Computed values

tetragonal Al₂CO (aluminum monoxycarbide) in P4̄m2 was studied in DFT (PBEsol), where its elastic constant C13 equals 123.6 GPa, its elastic constant C33 equals 160.7 GPa, its elastic constant C44 equals 133.4 GPa, its Poisson's ratio (Hill average) equals 0.253, its longitudinal speed of sound in a polycrystal equals 9.551 km/s and its transverse speed of sound in a polycrystal equals 5.492 km/s.
Within vdW-DF-cx, tetragonal NbMo₄Pt₂Al in P4̄m2 (same cell size and shape as NbMo₄Pt₂Cu) is found to have a density of states within about 0.2 eV of the Fermi level of 0.832 states/eV per atom.
Within r2SCAN meta-GGA, Sc2PbTiO6 in R3 (+1.2% biaxial strain in the (0001) plane) is found to have a strain normal to the (0001) plane of -1.039 %.
tetragonal K₂NaLiSe₂ in P4̄m2 was studied in r2SCAN meta-GGA, where its formation energy equals -1.3 eV per atom.